one-shot HSE06 on r2SCAN+rVV10 orbitals and geometries run on free-standing (100) slab of monoclinic (P21/c) Hf0.5Zr0.5O2 with 6 cation layers, alternating Hf and Zr planes, -1.5% biaxial strain, clean surfaces (remark: this method missed its lab check; the k-mesh can miss a band edge) finished: ionisation energy (from the bulk band edge, mean of both faces) = 8.52 eV
hybrid DFT (HSE06) run on 4H-carborundum (P63mc), migration of the Se_Si–V_Si pair, path: the lowest for long-range travel within one plane, charge -2 (remark: not checked against measurements) finished: migration barrier = 5.26 eV
PBE0-D3(BJ) run on gaseous PH2(NH2) finished: shortest P-H distance (centre to ligand) = 1.419 Å, longest P-H distance (centre to ligand) = 1.429 Å, P-N distance (centre to ligand) = 1.703 Å, intrinsic atomic orbital charge on the central P = 0.36 e, Bader charge on the central P = 1.76 e
B3LYP-D4/C-PCM run on the second intermediate in the aqueous cleavage of the B-O bond of B(OH)F-OSi(OH)3 (a cluster model of borosilicate glass) by HF with H3O⁺, 3 further explicit waters, etchant at 1 mol/L, its parts already together, associative path; at this point: adduct finished: B-O distance (bond to the leaving group) = 1.543 Å
transition-state theory on ωB97M-V//r2SCAN+rVV10 run on amorphous SiO2 with 4.1 F per nm², tricarbonyl(trimethylenemethane)ruthenium adsorbed, 1.45 nm² cell (remark: not checked against measurements; one patch of a glass that a learned potential made; the slab has a lower form) finished: Arrhenius activation energy of molecular desorption (250 °C) = 0.62 eV, log10 of the rate constant of molecular desorption in s⁻¹ (150 °C) = 9.8, log10 of the rate constant of molecular desorption in s⁻¹ (250 °C) = 11.3, log10 of the rate constant of molecular desorption in s⁻¹ (350 °C) = 12.2, log10 of the rate constant of molecular desorption in s⁻¹ (450 °C) = 12.9
transition-state theory on RPBE//r2SCAN+rVV10 run on otherwise H-terminated Si(111), reaction SiH3Cl(g) → SiH2Cl* + H* (dissociative adsorption) at two neighbouring top atoms (bare Si and bare Si), lateral cell area of 1.15 nm² (remark: r2SCAN+rVV10 missed its lab check on barriers) finished: log10 of the rate of crossing the barrier in s⁻¹ (from the gas at 1 Torr, per free site, 400 °C) = 1.0, log10 of the rate of crossing the barrier in s⁻¹ (from the gas at 1 Torr, per free site, 600 °C) = 1.4, log10 of the rate of crossing the barrier in s⁻¹ (from the gas at 1 Torr, per free site, 800 °C) = 1.7, log10 of the rate of crossing the barrier in s⁻¹ (from the gas at 1 Torr, per free site, 1000 °C) = 2.0
harmonic transition-state theory on optB88-vdW//rev-vdW-DF2 run on surface reaction Si2H6_ad → SiH3SiH2_ad + H_ad on Si-terminated MoSi2(112) (tetragonal phase) in the presence of 19.4 coadsorbed Mo per nm², lateral cell area: 1.24 nm² (remark: the same calculation in rev-vdW-DF2 missed its lab check on clean surfaces' barriers; the surface itself rearranges; the layer rearranges into a lower form than its reference; only an estimate, as no saddle converged) finished: log10 of the reaction probability per collision from the gas (300 °C) = 0.0
DFT (r2SCAN) run on amorphous In-Ga-Zn oxide (In:Ga:Zn = 1:1:4), In atom (with a share of the trapped electrons; neighbours O at 2.16, 2.24 and 2.33 Å; nearest metal Zn at 2.65 Å; 4.11 Å from the defect) at an O vacancy holding one H (charge -1; as H on metal; the missing O was bonded to 1 Ga and 3 Zn; nearest metals Ga at 1.7 Å, Zn at 2.0 Å, Zn at 2.5 Å, Zn at 2.6 Å and Zn at 3.3 Å) (remark: not checked against measurements; a learned potential made the glass; it may ionize in a larger cell; metals trap two of the electrons, and in HSE06 such forms are almost never as stable as charge +1; includes a lasting rearrangement of the glass; without the cell's charged background, about 0.2 eV higher per unit of positive charge; with the core hole its sign may differ) finished: initial-state In 1s binding-energy shift (relative to its element's mean in the defect-free film) = 0.23 eV, initial-state In 1s binding-energy shift (relative to the same atom without the defect) = 0.24 eV
HSE06 + Boltzmann transport with a constant mean free path run on α-ThSi2-type LaSi2 (I41/amd), r2SCAN structure (remark: not checked against measurements) finished: transverse orbital magnetoresistance Δρ/ρ (averaged over three axes, with field times mean free path at 100 T nm) = 2.0 %, transverse orbital magnetoresistance Δρ/ρ (averaged over three axes, with field times mean free path at 1000 T nm) = 39 %, longitudinal orbital magnetoresistance Δρ/ρ (averaged over three axes, with field times mean free path at 100 T nm) = 1.1 %, longitudinal orbital magnetoresistance Δρ/ρ (averaged over three axes, with field times mean free path at 1000 T nm) = 21 %
DFT (r2SCAN) run on an O vacancy near the interface of amorphous Hf0.5Zr0.5O2 on amorphous SiO2, 0.3 Å into the amorphous Hf0.5Zr0.5O2 from interface 1, at a site bonded to 1 Si + 1 Zr (remark: one site in one model; shallow levels aren't counted; a lower structure may be missing) finished: stable charge with the Fermi level at the VBM of amorphous Hf0.5Zr0.5O2 = 2 e, stable charge with the Fermi level at the CBM of amorphous Hf0.5Zr0.5O2 = 0.00 e
PBE0-D3(BJ) run on gaseous Cu(tfac), tfac: trifluoroacetylacetonato finished: shortest Cu-O distance (centre to ligand) = 1.885 Å, longest Cu-O distance (centre to ligand) = 1.889 Å, intrinsic atomic orbital charge on the central Cu = 0.73 e, Bader charge on the central Cu = 0.71 e
HSE06 on r2SCAN+rVV10 geometries run on polar Pca2₁ phase of Hf0.25Zr0.75O2 with 3.12 cat.% Ce, cell relaxed to zero stress, single Zr24Hf7CeO64 SQS, all units switched together through Pbcm, oxygen penetrating the cation planes (remark: not checked against measurements) finished: switching barrier = 170.1 meV per formula unit
binary-encounter-Bethe (BEB) theory on Hartree-Fock orbitals with an ωB97M-V threshold run on gaseous Zn(SiH3), name: (silyl)zinc (remark: not checked against measurements) finished: peak total electron-impact ionization cross section = 8.24 Å², electron energy at the peak of the ionization cross section = 57 eV
harmonic transition-state theory on optB88-vdW//rev-vdW-DF2 run on reaction Ru(acac)3* + H* → Ru(acac)2* + Hacac* on Ru(0001), Hacac: acetylacetone (enol), acac: acetylacetonate (remark: the same calculation in rev-vdW-DF2 missed its lab check on barriers; only an estimate, as no saddle converged) finished: log10 of the backward rate constant in s⁻¹ (300 °C, per site at unit coverages) = -2.0
ωB97M-V/SMD//B3LYP-D4 run on first transition state in the aqueous cleavage of the Ga-O bond of [Ga(OH)3-OSi(OH)3]⁻ (a cluster model of a silicate of Ga) by HF2⁻, 3 further explicit waters, etchant at 1 mol/L, a path on which the metal first binds the new group; at this point: Ga-F forms and H transfer (remark: continuum solvation is poor at so high a charge) finished: Ga-O Wiberg bond order (bond to the leaving group) = 0.61, intrinsic atomic orbital charge on the central Ga = 1.33 e, intrinsic atomic orbital charge on the leaving O = -1.04 e, Ga-F Wiberg bond order (forming bond) = 0.08
ωB97M-V//ωB97X-D3(BJ) run on gaseous BMe(NEt2), name: (diethylamido)(methyl)boron finished: B 2p share of the orbital emptied by vertical ionization = 59 %, B 2s share of the orbital emptied by vertical ionization = 18 %, H 1s share of the orbital emptied by vertical ionization = 7 %, C 2p share of the orbital emptied by vertical ionization = 7 %, share of the orbital emptied by vertical ionization that lies outside the free atoms' occupied shells = 6 %, root-mean-square radius of the orbital emptied by vertical ionization = 1.6 Å
ωB97M-V/SMD//B3LYP-D4 run on fourth intermediate in the aqueous cleavage of the Si-N bond of Si(NH2)3-NHSiH3 (a cluster model of silicon nitride) by H2SO4, 3 further explicit waters, etchant at 1 mol/L, its parts already together, associative path; at this point: adduct finished: Si-N Wiberg bond order (bond to the leaving group) = 0.68, intrinsic atomic orbital charge on the central Si = 1.73 e, intrinsic atomic orbital charge on the leaving N = -1.19 e
r2SCAN+rVV10 run on Ge(100)-(2×1), with one OH and one H on each dimer, and every OH on the same side of the row, band of the umbrella of CH3 bonded to Si (3 modes per cell) at the reacting site after the step O-H* + SiMe3(NMe2) → O-SiMe3* + HNMe2, 1.3 nm² cell (remark: the product may have lower forms) finished: harmonic wavenumber (intensity-weighted mean) = 1264 cm-1, harmonic wavenumber with D in place of H = 1007 cm-1
r2SCAN + transition-state theory with r2SCAN vibrations run on single Ti adatom on the Si-terminated (021) surface of C49-TiSi2, bulk-terminated surface (remark: this method missed its lab check on pure metals' adatoms; a lower path may exist; uses lower magnetic states in which it wasn't relaxed; another, rearranged cut of this plane is lower; this ideal face wouldn't be stable in equilibrium) finished: log10 of the defect's own diffusion coefficient in cm²/s at 300 °C (across [100]) = -16.2, log10 of the surface mass-transport diffusivity δD in cm³/s at 100 °C (across [100], stoichiometric crystal) = -51.4, log10 of the surface mass-transport diffusivity δD in cm³/s at 300 °C (across [100], stoichiometric crystal) = -36.6, log10 of the surface mass-transport diffusivity δD in cm³/s at 400 °C (across [100], stoichiometric crystal) = -32.5
PBE0-D3(BJ)/SMD//B3LYP-D4 run on the aqueous cleavage of the Ta-O bond of TaO(OH)2-OTaO(OH)2 (a cluster model of Ta2O5) by acid hydrolysis with H3O⁺, 1 further explicit water, etchant at 1 mol/L, hydrolysis (remark: this method missed its lab check; rough, as its top isn't a saddle; the metal has fewer neighbors than in many solids, so may react far more easily than its film; the metal may hold too few waters; with so few waters the separated reactants lie too high, so the etchant seems too reactive; ωB97M-V's barriers on metals are below measured ones; forms with a further bridge, which can be much lower, were left out) finished: Gibbs energy barrier at 25 °C (largest rise from the reactants or any minimum reached first) = 46.3 kJ/mol, log10 of the Eyring rate per bond in s⁻¹ (25 °C, 1 mol/L of etchant) = 4.7
DFT (r2SCAN) run on Cl at the Mo/TaN coincidence phase boundary, (110) plane of Mo against the Ta-terminated (0001) plane of WC-type TaN, substituting for Mo 0.6 Å from the interface plane, one solute atom per 1.05 nm², matched at 15:14 surface cells, rotated by 0.4°, TaN strained by 1.4% and -0.7% (remark: not checked against measurements; an idealized interface, with no sites tried inside the TaN) finished: segregation energy from a substitutional site in bulk Mo (negative if bound) = -0.66 eV
rev-vdW-DF2 run on solid Ir(C6H8)(C5H4Me) (C6H8 has SMILES C1=CCCC=C1), molecular crystal, space group P21/c, 4 formula units per primitive cell (remark: this method missed its lab check on differences between like compounds) finished: change in zero-point energy on sublimation = -4.2 kJ/mol
hybrid DFT (HSE06) run on monoclinic gallium sesquioxide, Ti diffusing interstitially, path: the lowest for long-range travel along one line, charge +4 (remark: a rival form or path lies close; not checked against measurements) finished: migration volume (positive if pressure raises the barrier) = 2.7 Å³, slope of the migration barrier with tensile biaxial strain in the (001) plane = -228 meV/%, slope of the migration barrier with tensile strain under uniaxial stress along [100] = 56 meV/%
B3LYP-D4/C-PCM run on the third intermediate in the aqueous cleavage of the Ge-O bond of Ge(OH)3-OSiH3 (a cluster model of SiGe's oxide) by water, 3 further explicit waters, in pure water, associative path; at this point: adduct finished: Ge-O distance (bond to the leaving group) = 2.055 Å
transition-state theory on ωB97M(2)//PBE0-D3(BJ) run on gas-phase reaction PtCp2 + H2O → PtCp(OH) + CpH (remark: not checked against measurements; the saddle lies below the separated products; the barrier from the reactants' complex may be much higher) finished: log10 of the rate per molecule in s⁻¹ under 100 Pa of the co-reactant (200 °C) = -5.3, log10 of the rate per molecule in s⁻¹ under 100 Pa of the co-reactant (300 °C) = -3.5, log10 of the rate per molecule in s⁻¹ under 100 Pa of the co-reactant (400 °C) = -2.6
ωB97M-V//ωB97X-D3(BJ) run on gas-phase dissociative ionization e⁻ + Ni(CO)2(PMe3) → Ni(CO)(PMe3)⁺ + CO + 2 e⁻ (remark: not checked against measurements; far from the other functionals; the double hybrid and the other functionals disagree) finished: thermochemical threshold energy at 0 K = 7.24 eV
r2SCAN+rVV10 run on a 5-atom Mg cluster on graphene, unreacted with the surface (remark: this method missed its lab check; a larger cell may hold a lower, longer shape) finished: energy of the heaped or upright form less the flat-lying form = -0.64 eV
HISS + transition-state theory with a kT/h prefactor run on Ge DB backed by three Ge atoms near the Ge(001)/Al2O3 interface, 0.7 Å into the Ge from interface 1, the upper (001) face of Ge against Al2O3, total charge +1, reaction: Ge-H + H on an anion → bare Ge + H2 (remark: one path at one site in one model; the atom ends bonded to another, not bare; an end point may not be fully relaxed; not checked against measurements) finished: log10 of the zero-point-corrected reverse rate per second (at 125 °C) = -6.3, log10 of the zero-point-corrected reverse rate per second (at 400 °C) = 1.8
DFT (r2SCAN) run on InGaZnO4 in the amorphous state, O atom (bonded to 2 In and 1 Ga; 3.50 Å from the defect) at interstitial H (charge -1; as a hydroxyl; nearest metals Zn at 2.3 Å, Ga at 2.3 Å, Ga at 2.5 Å, Ga at 2.6 Å and Zn at 2.9 Å) (remark: not checked against measurements; a learned potential made the glass; it may ionize in a larger cell; metals trap two of the electrons, and in HSE06 such forms are almost never as stable as charge +1; without the cell's charged background, about 0.2 eV higher per unit of positive charge; with the core hole its sign may differ) finished: initial-state O 1s binding-energy shift (relative to its element's mean in the defect-free film) = -0.30 eV, initial-state O 1s binding-energy shift (relative to the same atom without the defect) = -0.32 eV
optB88-vdW//r2SCAN+rVV10 run on amorphous Si3N4 surface with 4.3 NH2 nm⁻² and 4.3 NH nm⁻², reaction N-H* + Ru(EtCp)(dmpd) → N-Ru(dmpd)* + EtCpH (Ru(EtCp)(dmpd) = (2,4-dimethylpentadienyl)(ethylcyclopentadienyl)ruthenium) at a full inhibitor layer of acetylacetone (enol) (bound by Hacac + NH2* → C5H7O2* + NH3; 3.4 per nm²), less one molecule per cell,, slab cell with a surface area of 1.16 nm² (remark: not checked against measurements; a spectator ligand has slipped on or left its metal; crowded by its periodic images; its edge-sharing tetrahedra may be unusually reactive; one patch of a glass that a learned potential made; the slab has a lower form) finished: activation barrier (from the adsorbed state) = 3.40 eV
hybrid DFT (HSE06) run on V_O defect in amorphous In2O3, simulation cell of 180 atoms, sample ID 6, Fermi level at the conduction band bottom, energies vs. ½O2 (remark: a learned potential made the glass; not checked against measurements; the highest saddle's energy is only estimated; corrected for the glass's own relaxation) finished: lowest formation energy plus long-range migration barrier (charge +2) = 2.36 eV
r2SCAN+rVV10 run on Ir(111) with 1.0 Cl per nm² on its terrace, etch step *Ir + *Cl → IrCl(g) (the Ir is an adatom, and takes Cl from the terrace), 1.02 nm² cell (remark: not checked against measurements; the open-shell product is less sure; the saddle may be that of another motion) finished: overall barrier (largest rise from any state to a later one, desorption included) = 5.26 eV